Calculated properties

## InAg4Sc5 (P4/mmm, tetragonal)
r2SCAN meta-GGA results
formation energy: -0.3 eV per atom

## Hf3C2Si (P6_3/mmc, hexagonal)
r2SCAN meta-GGA results
formation energy: -1.0 eV per atom

## Cu6Pt3NiSc6 (P-6, hexagonal)
GGA-PBEsol results
formation energy: -0.5 eV per atom

## GaInMg4Rh6 (I4/mmm, tetragonal)
HSE06 hybrid DFT results
formation energy: -0.7 eV per atom

## TlCaSCl (R3m, rhombohedral), free-standing 2D crystal, 1-layer
optB88-vdW results
formation energy: -1.8 eV per atom

## Ni4PtCo5Fe2 (P-1, triclinic)
HSE06 hybrid DFT results
remark: doubtful: it includes the strain energy of another functional's geometry
formation energy: -0.2 eV per atom

## ordered PuAs0.25P0.75 (Pm-3m, cubic)
SevenNet-0 (machine-learned potential) results
formation energy: -1.2 eV per atom

## HgCdZnO3 (C2/m, monoclinic)
HSE06 hybrid DFT results
formation energy: -0.9 eV per atom

## Sc2MgS4 (Fd-3m)
r2SCAN meta-GGA results
formation energy: -2.1 eV per atom

## GaInSSe (Cm, monoclinic), free-standing 2D crystal, 1-layer
PET-OMat-S+D3(BJ) (machine-learned potential) results
formation energy: -0.4 eV per atom

## RhAgCs2F6 (Fm-3m, cubic)
HSE06 hybrid DFT results
formation energy: -2.2 eV per atom

## VTiW2O8 (Imm2, orthorhombic)
r2SCAN meta-GGA results
remark: doubtful: it includes the strain energy of another functional's geometry
formation energy: -2.5 eV per atom

## OsZrAs (P-62m, hexagonal)
GGA-PBEsol results
formation energy: -0.7 eV per atom

## MoCrAs4 (Cm)
r²SCAN+rVV10 results
formation energy: -0.2 eV per atom

## Sc4RbCs3S8 (R3m, rhombohedral)
r²SCAN+rVV10 results
formation energy: -2.1 eV per atom

## RuBiPb (Fdd2)
r²SCAN+rVV10+SOC results
formation energy: 0.2 eV per atom

## Bi3AsS6 (Cmc2_1, orthorhombic)
r2SCAN meta-GGA results
formation energy: -0.3 eV per atom

## Co3IrNb2 (P6_3/mmc, hexagonal)
r²SCAN+rVV10 results
formation energy: -0.2 eV per atom

## PtPdPTe3 (C2/m, monoclinic)
GGA-PBEsol results
formation energy: -0.3 eV per atom

## ZnCaBa (I4mm, tetragonal)
HSE06 hybrid DFT results
remark: doubtful: it includes the strain energy of another functional's geometry
formation energy: -0.1 eV per atom

## In3P2Sb (Cm)
r2SCAN meta-GGA results
formation energy: -0.3 eV per atom

## NiScP (Pnma, orthorhombic)
OFR2 results
remark: doubtful: it includes the strain energy of another functional's geometry
formation energy: -1.2 eV per atom

## Sn3InAu4Cd4 (P-43m, cubic)
PET-OMat-S (machine-learned potential) results
formation energy: -0.2 eV per atom

## YCa3 (P4/nmm, tetragonal)
SevenNet-l3i5 (machine-learned potential) results
formation energy: 0.0 eV per atom

## InSbNb2O8 (C2, monoclinic)
MACE-MPA-0 (machine-learned potential) results
formation energy: -2.2 eV per atom

## Ta5NbCd4 (Cmmm)
r2SCAN meta-GGA results
formation energy: 0.2 eV per atom

## GaCoRuV (P4mm, tetragonal)
r2SCAN meta-GGA results
remark: doubtful: it includes the strain energy of another functional's geometry
formation energy: -0.3 eV per atom

## Pd2CuIn (I4/mmm)
GGA-PBEsol results
formation energy: -0.4 eV per atom

## Hg2CdSe2Te (Cmc2_1, orthorhombic)
DFT-LDA results
remark: doubtful: it includes the strain energy of another functional's geometry
formation energy: -0.3 eV per atom

## Al3In2PdY3 (P-62m, hexagonal)
r²SCAN+SOC results
remark: doubtful: it includes the strain energy of another functional's geometry
formation energy: -0.7 eV per atom

## Zn3HgCd2Se6 (P3m1, trigonal)
mBEEF results
remark: doubtful: it includes the strain energy of another functional's geometry
formation energy: -0.6 eV per atom

## Rb2MgClBr3 (Immm)
r²SCAN+D3(BJ) results
formation energy: -2.1 eV per atom